crystal; symmetry; system; theory; lowest optical phonon frequency at Γ (imaginary shown as negative) [cm-1]
Pt3Au2Cu; P-3m1; uniaxially strained by -0.5% along [1-100]; SevenNet-l3i5 (machine-learned potential); 21.84